Computed values

r²SCAN with a full core hole run on amorphous In-Ga-Zn oxide (In:Ga:Zn = 5:1:6), O atom (neighbours Zn at 1.96 Å (which has 4 O), Zn at 2.02 Å (4 O), Zn at 2.08 Å (3 O), In at 2.26 Å (6 O); 2.35 Å from the defect) at an O vacancy (charge 0; the missing O was bonded to 4 Zn; nearest metals Zn at 1.6 Å, Zn at 1.6 Å, Zn at 1.7 Å, Zn at 2.1 Å and Ga at 3.5 Å), 1 eV broadening, energy scale calibrated to ZnO's measured peak (remark: not checked against measurements; a learned potential made the glass) finished: O K-edge absorption cross section at the 1st of 3 peaks = 1.38 Mb, absolute height of the 2nd of 3 peaks in the oxygen K-edge absorption spectrum = 0.61 Mb, O K-edge NEXAFS cross section at the 3rd of 3 maxima = 0.47 Mb
r²SCAN with half a core hole run on amorphous ternary oxide containing indium and gallium in a mole ratio of 2 to 1, O atom (neighbours Ga at 1.86 Å (which has 4 O), In at 2.17 Å (5 O), In at 2.22 Å (7 O), In at 2.41 Å (7 O)), defect-free, quenched sample 4, 1 eV broadening, energy scale calibrated to ZnO's measured peak (remark: not checked against measurements; a learned potential made the glass) finished: O K-edge absorption cross section at the 1st of 2 peaks = 1.09 Mb, absolute height of the 2nd of 2 peaks in the oxygen K-edge absorption spectrum = 1.27 Mb
r²SCAN with half a core hole run on low-density amorphous InGaZnO4 (5.53 g/cm³), O atom (neighbours Zn at 1.91 Å (which has 3 O), Ga at 1.93 Å (4 O), Zn at 2.12 Å (4 O), In at 2.26 Å (5 O); 2.48 Å from the defect) at an O vacancy (charge +2; the missing O was bonded to 2 In and 1 Zn; nearest metals In at 2.2 Å, In at 2.4 Å, Zn at 2.6 Å, Zn at 3.7 Å and Zn at 3.7 Å), 1 eV broadening, energy scale calibrated to ZnO's measured peak (remark: not checked against measurements; a learned potential made the glass) finished: O K-edge absorption cross section at the 1st of 2 peaks = 1.49 Mb, absolute height of the 2nd of 2 peaks in the oxygen K-edge absorption spectrum = 1.01 Mb
LAK with a full core hole on r²SCAN geometries run on amorphous ternary oxide containing indium and gallium in a mole ratio of 1 to 2, O atom (neighbours Ga at 1.85 Å (which has 4 O), Ga at 1.93 Å (5 O), Ga at 1.93 Å (5 O); 3.09 Å from the defect) at an O vacancy (charge 0; the missing O was bonded to 3 Ga; nearest metals Ga at 1.6 Å, Ga at 1.7 Å, Ga at 2.3 Å, Ga at 2.9 Å and Ga at 3.1 Å), 1 eV broadening, energy scale calibrated to ZnO's measured peak (remark: not checked against measurements; a learned potential made the glass) finished: O K-edge absorption cross section at the 1st of 3 peaks = 1.00 Mb, absolute height of the 2nd of 3 peaks in the oxygen K-edge absorption spectrum = 0.58 Mb, O K-edge NEXAFS cross section at the 3rd of 3 maxima = 0.48 Mb
r²SCAN with a full core hole run on amorphous indium gallium zinc oxide with an atomic ratio of In:Ga:Zn = 2:1:3, O atom (neighbours Zn at 1.92 Å (which has 4 O), In at 2.04 Å (5 O), In at 2.06 Å (6 O)), defect-free, quenched sample 1, 1 eV broadening, energy scale calibrated to ZnO's measured peak (remark: not checked against measurements; a learned potential made the glass) finished: O K-edge absorption cross section at the 1st of 3 peaks = 0.66 Mb, absolute height of the 2nd of 3 peaks in the oxygen K-edge absorption spectrum = 0.65 Mb, O K-edge NEXAFS cross section at the 3rd of 3 maxima = 0.95 Mb
r²SCAN with a full core hole run on amorphous indium gallium zinc oxide with an atomic ratio of In:Ga:Zn = 3:2:1, O atom (neighbours Ga at 1.80 Å (which has 4 O), Zn at 1.91 Å (5 O), Zn at 1.92 Å (4 O)), defect-free, quenched sample 5, 1 eV broadening, energy scale calibrated to ZnO's measured peak (remark: not checked against measurements; a learned potential made the glass) finished: O K-edge absorption cross section at the 1st of 2 peaks = 1.31 Mb, absolute height of the 2nd of 2 peaks in the oxygen K-edge absorption spectrum = 0.64 Mb
LAK with a full core hole on r²SCAN geometries run on amorphous indium gallium zinc oxide with an atomic ratio of In:Ga:Zn = 1:1:4, O atom (neighbours Ga at 1.86 Å (which has 4 O), Zn at 1.95 Å (4 O), Zn at 1.95 Å (4 O)), defect-free, quenched sample 5, 1 eV broadening, energy scale calibrated to ZnO's measured peak (remark: not checked against measurements; a learned potential made the glass) finished: O K-edge absorption cross section at the 1st of 2 peaks = 0.95 Mb, absolute height of the 2nd of 2 peaks in the oxygen K-edge absorption spectrum = 1.02 Mb
r²SCAN with a full core hole run on amorphous ternary oxide containing indium and zinc in a mole ratio of 1 to 2, O atom (neighbours Zn at 2.07 Å (which has 3 O), Zn at 2.07 Å (4 O), Zn at 2.11 Å (5 O), Zn at 2.13 Å (5 O), Zn at 2.32 Å (5 O); 2.67 Å from the defect) at an O vacancy (charge 0; the missing O was bonded to 4 Zn; nearest metals Zn at 1.4 Å, Zn at 1.6 Å, Zn at 1.7 Å, Zn at 2.3 Å and Zn at 3.1 Å), 1 eV broadening, energy scale calibrated to ZnO's measured peak (remark: not checked against measurements; a learned potential made the glass) finished: O K-edge absorption cross section at the 1st of 4 peaks = 1.35 Mb, absolute height of the 2nd of 4 peaks in the oxygen K-edge absorption spectrum = 0.71 Mb, O K-edge NEXAFS cross section at the 3rd of 4 maxima = 0.53 Mb, peak absorption cross section σ_peak at the oxygen K edge (4th peak out of 4) = 0.43 Mb
r²SCAN with a full core hole run on In2O3 in the amorphous phase, O atom (neighbours In at 2.11 Å (which has 6 O), In at 2.13 Å (6 O), In at 2.20 Å (5 O), In at 2.35 Å (6 O); 2.3 Å from the defect) at an O vacancy (charge +2; the missing O was bonded to 4 In; nearest metals In at 2.1 Å, In at 2.3 Å, In at 2.6 Å, In at 2.7 Å and In at 3.3 Å), 1 eV broadening, energy scale calibrated to ZnO's measured peak (remark: not checked against measurements; a learned potential made the glass) finished: O K-edge absorption cross section at the 1st of 4 peaks = 1.16 Mb, absolute height of the 2nd of 4 peaks in the oxygen K-edge absorption spectrum = 0.62 Mb, O K-edge NEXAFS cross section at the 3rd of 4 maxima = 0.69 Mb, peak absorption cross section σ_peak at the oxygen K edge (4th peak out of 4) = 0.44 Mb
LAK with a full core hole on r²SCAN geometries run on amorphous ternary oxide containing indium and zinc in a mole ratio of 5 to 1, O atom (of a hydroxyl; neighbours Zn at 2.17 Å (which has 5 O), In at 2.19 Å (5 O), In at 2.34 Å (6 O); H at 0.969 Å; 0.97 Å from the defect) at interstitial H (charge +1; as a hydroxyl; nearest metals Zn at 2.5 Å, In at 2.6 Å, In at 2.6 Å, In at 3.0 Å and Zn at 3.2 Å), 1 eV broadening, energy scale calibrated to ZnO's measured peak (remark: not checked against measurements; a learned potential made the glass) finished: O K-edge absorption cross section at the 1st of 3 peaks = 1.31 Mb, absolute height of the 2nd of 3 peaks in the oxygen K-edge absorption spectrum = 0.98 Mb, O K-edge NEXAFS cross section at the 3rd of 3 maxima = 0.85 Mb
LAK with a full core hole on r²SCAN geometries run on amorphous ternary oxide containing indium and zinc in a mole ratio of 1 to 5, O atom (neighbours Zn at 1.84 Å (which has 3 O), Zn at 1.96 Å (4 O), Zn at 1.96 Å (4 O), Zn at 2.21 Å (5 O)), defect-free, quenched sample 6, 1 eV broadening, energy scale calibrated to ZnO's measured peak (remark: not checked against measurements; a learned potential made the glass) finished: O K-edge absorption cross section at the 1st of 2 peaks = 0.91 Mb, absolute height of the 2nd of 2 peaks in the oxygen K-edge absorption spectrum = 0.60 Mb
LAK with a full core hole on r²SCAN geometries run on amorphous ternary oxide containing gallium and zinc in a mole ratio of 5 to 1, O atom (neighbours Ga at 1.81 Å (which has 4 O), Ga at 1.83 Å (4 O), Zn at 2.27 Å (5 O)), defect-free, quenched sample 7, 1 eV broadening, energy scale calibrated to ZnO's measured peak (remark: not checked against measurements; a learned potential made the glass) finished: O K-edge absorption cross section at the 1st of 2 peaks = 1.03 Mb, absolute height of the 2nd of 2 peaks in the oxygen K-edge absorption spectrum = 0.98 Mb
r²SCAN with half a core hole run on amorphous ternary oxide containing indium and gallium in a mole ratio of 1 to 1, O atom (neighbours Ga at 1.84 Å (which has 4 O), In at 2.09 Å (5 O), Ga at 2.19 Å (5 O)), defect-free, quenched sample 8, 1 eV broadening, energy scale calibrated to ZnO's measured peak (remark: not checked against measurements; a learned potential made the glass) finished: O K-edge absorption cross section at the 1st of 4 peaks = 0.98 Mb, absolute height of the 2nd of 4 peaks in the oxygen K-edge absorption spectrum = 0.78 Mb, O K-edge NEXAFS cross section at the 3rd of 4 maxima = 0.84 Mb, peak absorption cross section σ_peak at the oxygen K edge (4th peak out of 4) = 0.60 Mb
LAK with a full core hole on r²SCAN geometries run on amorphous ternary oxide containing gallium and zinc in a mole ratio of 1 to 5, O atom (neighbours Zn at 1.93 Å (which has 4 O), Zn at 1.95 Å (3 O), Ga at 1.96 Å (4 O), Zn at 1.97 Å (4 O); 2.86 Å from the defect) at an O vacancy (charge +2; the missing O was bonded to 4 Zn; nearest metals Zn at 2.4 Å, Zn at 2.5 Å, Zn at 2.5 Å, Zn at 2.7 Å and Zn at 3.6 Å), 1 eV broadening, energy scale calibrated to ZnO's measured peak (remark: not checked against measurements; a learned potential made the glass) finished: O K-edge absorption cross section at the 1st of 5 peaks = 0.93 Mb, absolute height of the 2nd of 5 peaks in the oxygen K-edge absorption spectrum = 1.08 Mb, O K-edge NEXAFS cross section at the 3rd of 5 maxima = 0.92 Mb, peak absorption cross section σ_peak at the oxygen K edge (4th peak out of 5) = 0.44 Mb, peak absorption cross section σ_peak at the oxygen K edge (5th peak out of 5) = 0.50 Mb
LAK with a full core hole on r²SCAN geometries run on amorphous In-Ga-Zn oxide (In:Ga:Zn = 2:1:2), O atom (neighbours Ga at 1.84 Å (which has 4 O), Ga at 1.85 Å (4 O), Zn at 1.98 Å (4 O)), defect-free, quenched sample 7, 1 eV broadening, energy scale calibrated to ZnO's measured peak (remark: not checked against measurements; a learned potential made the glass) finished: O K-edge absorption cross section at the 1st of 2 peaks = 1.43 Mb, absolute height of the 2nd of 2 peaks in the oxygen K-edge absorption spectrum = 0.88 Mb
r²SCAN with half a core hole run on amorphous indium gallium zinc oxide with an atomic ratio of In:Ga:Zn = 5:1:3, O atom (neighbours Zn at 2.01 Å (which has 5 O), In at 2.10 Å (6 O), In at 2.10 Å (5 O), In at 2.27 Å (6 O)), defect-free, quenched sample 6, 1 eV broadening, energy scale calibrated to ZnO's measured peak (remark: not checked against measurements; a learned potential made the glass) finished: O K-edge absorption cross section at the 1st of 4 peaks = 0.75 Mb, absolute height of the 2nd of 4 peaks in the oxygen K-edge absorption spectrum = 1.00 Mb, O K-edge NEXAFS cross section at the 3rd of 4 maxima = 0.95 Mb, peak absorption cross section σ_peak at the oxygen K edge (4th peak out of 4) = 0.61 Mb
r²SCAN with a full core hole run on amorphous In-Zn oxide (In:Zn = 1:1), O atom (neighbours Zn at 1.90 Å (which has 4 O), Zn at 1.98 Å (4 O), Zn at 2.00 Å (4 O), In at 2.13 Å (5 O)), defect-free, quenched sample 7, 1 eV broadening, energy scale calibrated to ZnO's measured peak (remark: not checked against measurements; a learned potential made the glass) finished: O K-edge absorption cross section at the 1st of 3 peaks = 0.94 Mb, absolute height of the 2nd of 3 peaks in the oxygen K-edge absorption spectrum = 1.05 Mb, O K-edge NEXAFS cross section at the 3rd of 3 maxima = 0.44 Mb
r²SCAN with half a core hole run on amorphous indium gallium zinc oxide with an atomic ratio of In:Ga:Zn = 1:4:1, O atom (neighbours Ga at 1.81 Å (which has 4 O), Zn at 1.92 Å (4 O), Zn at 1.97 Å (4 O); 2.63 Å from the defect) at an O vacancy (charge +2; the missing O was bonded to 2 Ga and 2 Zn; nearest metals Ga at 2.0 Å, Zn at 2.4 Å, Ga at 2.8 Å, Zn at 2.9 Å and Zn at 3.3 Å), 1 eV broadening, energy scale calibrated to ZnO's measured peak (remark: not checked against measurements; a learned potential made the glass) finished: O K-edge absorption cross section at the 1st of 6 peaks = 0.94 Mb, absolute height of the 2nd of 6 peaks in the oxygen K-edge absorption spectrum = 0.91 Mb, O K-edge NEXAFS cross section at the 3rd of 6 maxima = 0.96 Mb, peak absorption cross section σ_peak at the oxygen K edge (4th peak out of 6) = 0.98 Mb, peak absorption cross section σ_peak at the oxygen K edge (5th peak out of 6) = 0.56 Mb, peak absorption cross section σ_peak at the oxygen K edge (6th peak out of 6) = 0.59 Mb
LAK with a full core hole on r²SCAN geometries run on amorphous indium gallium zinc oxide with an atomic ratio of In:Ga:Zn = 1:1:2, O atom (neighbours Ga at 1.97 Å (which has 4 O), Ga at 1.98 Å (4 O), Zn at 1.99 Å (4 O), In at 2.31 Å (5 O); 1.99 Å from the defect) at an O vacancy (charge +2; the missing O was bonded to 1 Ga and 3 Zn; nearest metals Zn at 1.7 Å, Zn at 2.4 Å, Ga at 2.4 Å, Zn at 3.0 Å and Ga at 3.3 Å), 1 eV broadening, energy scale calibrated to ZnO's measured peak (remark: not checked against measurements; a learned potential made the glass; includes a lasting rearrangement of the glass) finished: O K-edge absorption cross section at the 1st of 4 peaks = 0.97 Mb, absolute height of the 2nd of 4 peaks in the oxygen K-edge absorption spectrum = 0.59 Mb, O K-edge NEXAFS cross section at the 3rd of 4 maxima = 0.57 Mb, peak absorption cross section σ_peak at the oxygen K edge (4th peak out of 4) = 0.54 Mb
r²SCAN with a full core hole run on amorphous indium gallium zinc oxide with an atomic ratio of In:Ga:Zn = 4:1:1, O atom (neighbours Ga at 1.82 Å (which has 4 O), In at 2.10 Å (4 O), In at 2.14 Å (5 O); 2.39 Å from the defect) at an O vacancy (charge 0; the missing O was bonded to 2 In and 1 Ga; nearest metals Ga at 1.6 Å, In at 1.8 Å, In at 2.5 Å, In at 3.3 Å and In at 3.5 Å), 1 eV broadening, energy scale calibrated to ZnO's measured peak (remark: not checked against measurements; a learned potential made the glass) finished: O K-edge absorption cross section at the 1st of 3 peaks = 1.17 Mb, absolute height of the 2nd of 3 peaks in the oxygen K-edge absorption spectrum = 0.67 Mb, O K-edge NEXAFS cross section at the 3rd of 3 maxima = 0.46 Mb
r²SCAN with a full core hole run on amorphous In-Ga-Zn oxide (In:Ga:Zn = 1:2:1), O atom (neighbours Ga at 1.86 Å (which has 4 O), Ga at 1.93 Å (4 O), Ga at 2.14 Å (5 O), Zn at 2.24 Å (6 O)), defect-free, quenched sample 7, 1 eV broadening, energy scale calibrated to ZnO's measured peak (remark: not checked against measurements; a learned potential made the glass) finished: O K-edge absorption cross section at the 1st of 2 peaks = 1.43 Mb, absolute height of the 2nd of 2 peaks in the oxygen K-edge absorption spectrum = 0.90 Mb
LAK with a full core hole on r²SCAN geometries run on amorphous indium gallium zinc oxide with an atomic ratio of In:Ga:Zn = 1:3:6, O atom (neighbours Zn at 1.95 Å (which has 4 O), Zn at 1.99 Å (4 O), Zn at 2.01 Å (4 O), Zn at 2.11 Å (4 O)), defect-free, quenched sample 6, 1 eV broadening, energy scale calibrated to ZnO's measured peak (remark: not checked against measurements; a learned potential made the glass) finished: O K-edge absorption cross section at the 1st of 5 peaks = 1.20 Mb, absolute height of the 2nd of 5 peaks in the oxygen K-edge absorption spectrum = 0.99 Mb, O K-edge NEXAFS cross section at the 3rd of 5 maxima = 0.41 Mb, peak absorption cross section σ_peak at the oxygen K edge (4th peak out of 5) = 0.40 Mb, peak absorption cross section σ_peak at the oxygen K edge (5th peak out of 5) = 0.43 Mb
LAK with a full core hole on r²SCAN geometries run on amorphous indium gallium zinc oxide with an atomic ratio of In:Ga:Zn = 1:3:2, O atom (neighbours Ga at 1.83 Å (which has 4 O), Ga at 1.88 Å (4 O), Zn at 2.03 Å (4 O)), defect-free, quenched sample 6, 1 eV broadening, energy scale calibrated to ZnO's measured peak (remark: not checked against measurements; a learned potential made the glass) finished: O K-edge absorption cross section at the 1st of 3 peaks = 1.24 Mb, absolute height of the 2nd of 3 peaks in the oxygen K-edge absorption spectrum = 1.21 Mb, O K-edge NEXAFS cross section at the 3rd of 3 maxima = 0.53 Mb
r²SCAN with a full core hole run on amorphous ternary oxide containing gallium and zinc in a mole ratio of 1 to 2, O atom (neighbours Zn at 1.93 Å (which has 4 O), Zn at 1.94 Å (4 O), Zn at 1.96 Å (4 O), Zn at 2.05 Å (5 O); 2.56 Å from the defect) at an O vacancy (charge 0; the missing O was bonded to 1 Ga and 3 Zn; nearest metals Ga at 1.4 Å, Zn at 1.6 Å, Zn at 2.2 Å, Zn at 2.3 Å and Zn at 3.2 Å), 1 eV broadening, energy scale calibrated to ZnO's measured peak (remark: not checked against measurements; a learned potential made the glass) finished: O K-edge absorption cross section at the 1st of 2 peaks = 1.10 Mb, absolute height of the 2nd of 2 peaks in the oxygen K-edge absorption spectrum = 0.50 Mb
r²SCAN with a full core hole run on amorphous ternary oxide containing indium and zinc in a mole ratio of 2 to 1, O atom (of a hydroxyl; neighbours Zn at 2.04 Å (which has 4 O), In at 2.21 Å (6 O), In at 2.27 Å (5 O); H at 0.981 Å; 0.98 Å from the defect) at interstitial H (charge +1; as a hydroxyl; nearest metals Zn at 2.4 Å, Zn at 2.5 Å, In at 2.6 Å, In at 2.7 Å and In at 2.9 Å), 1 eV broadening, energy scale calibrated to ZnO's measured peak (remark: not checked against measurements; a learned potential made the glass) finished: O K-edge absorption cross section at the 1st of 2 peaks = 1.32 Mb, absolute height of the 2nd of 2 peaks in the oxygen K-edge absorption spectrum = 0.32 Mb
r²SCAN with a full core hole run on amorphous indium gallium zinc oxide with an atomic ratio of In:Ga:Zn = 2:1:1, O atom (of a hydroxyl; neighbours Zn at 2.00 Å (which has 5 O), In at 2.18 Å (6 O), In at 2.25 Å (6 O); H at 1.007 Å; 1.01 Å from the defect) at interstitial H (charge +1; as a hydroxyl; nearest metals Ga at 2.4 Å, In at 2.5 Å, Zn at 2.6 Å, In at 2.6 Å and Zn at 3.0 Å), 1 eV broadening, energy scale calibrated to ZnO's measured peak (remark: not checked against measurements; a learned potential made the glass) finished: σ_abs at the only O K-edge peak = 1.46 Mb
r²SCAN with half a core hole run on amorphous ternary oxide containing gallium and zinc in a mole ratio of 1 to 1, O atom (of a hydroxyl; neighbours Zn at 1.95 Å (which has 4 O), Zn at 1.95 Å (4 O), Zn at 2.35 Å (4 O); H at 0.970 Å; 0.97 Å from the defect) at interstitial H (charge +1; as a hydroxyl; nearest metals Zn at 2.3 Å, Zn at 2.4 Å, Zn at 2.5 Å, Zn at 2.8 Å and Zn at 3.2 Å), 1 eV broadening, energy scale calibrated to ZnO's measured peak (remark: not checked against measurements; a learned potential made the glass) finished: O K-edge absorption cross section at the 1st of 3 peaks = 1.42 Mb, absolute height of the 2nd of 3 peaks in the oxygen K-edge absorption spectrum = 0.44 Mb, O K-edge NEXAFS cross section at the 3rd of 3 maxima = 0.57 Mb
LAK with a full core hole on r²SCAN geometries run on amorphous indium gallium zinc oxide with an atomic ratio of In:Ga:Zn = 3:1:1, O atom (neighbours Ga at 1.82 Å (which has 4 O), In at 2.08 Å (6 O), In at 2.13 Å (5 O)), defect-free, quenched sample 6, 1 eV broadening, energy scale calibrated to ZnO's measured peak (remark: not checked against measurements; a learned potential made the glass) finished: O K-edge absorption cross section at the 1st of 4 peaks = 1.17 Mb, absolute height of the 2nd of 4 peaks in the oxygen K-edge absorption spectrum = 0.75 Mb, O K-edge NEXAFS cross section at the 3rd of 4 maxima = 0.72 Mb, peak absorption cross section σ_peak at the oxygen K edge (4th peak out of 4) = 0.56 Mb
r²SCAN with half a core hole run on amorphous indium gallium zinc oxide with an atomic ratio of In:Ga:Zn = 4:2:3, O atom (neighbours Ga at 1.87 Å (which has 4 O), In at 2.13 Å (6 O), In at 2.16 Å (5 O)), defect-free, quenched sample 6, 1 eV broadening, energy scale calibrated to ZnO's measured peak (remark: not checked against measurements; a learned potential made the glass) finished: O K-edge absorption cross section at the 1st of 6 peaks = 0.90 Mb, absolute height of the 2nd of 6 peaks in the oxygen K-edge absorption spectrum = 0.86 Mb, O K-edge NEXAFS cross section at the 3rd of 6 maxima = 0.89 Mb, peak absorption cross section σ_peak at the oxygen K edge (4th peak out of 6) = 0.77 Mb, peak absorption cross section σ_peak at the oxygen K edge (5th peak out of 6) = 0.51 Mb, peak absorption cross section σ_peak at the oxygen K edge (6th peak out of 6) = 0.54 Mb
r²SCAN with half a core hole run on amorphous ternary oxide containing indium and zinc in a mole ratio of 1 to 3, O atom (neighbours Zn at 1.90 Å (which has 4 O), Zn at 2.01 Å (4 O), Zn at 2.02 Å (4 O), In at 2.08 Å (5 O); 2.39 Å from the defect) at an O vacancy (charge +2; the missing O was bonded to 2 In and 2 Zn; nearest metals Zn at 2.1 Å, Zn at 2.5 Å, In at 2.5 Å, Zn at 2.9 Å and In at 2.9 Å), 1 eV broadening, energy scale calibrated to ZnO's measured peak (remark: not checked against measurements; a learned potential made the glass; includes a lasting rearrangement of the glass) finished: O K-edge absorption cross section at the 1st of 3 peaks = 0.79 Mb, absolute height of the 2nd of 3 peaks in the oxygen K-edge absorption spectrum = 1.12 Mb, O K-edge NEXAFS cross section at the 3rd of 3 maxima = 0.62 Mb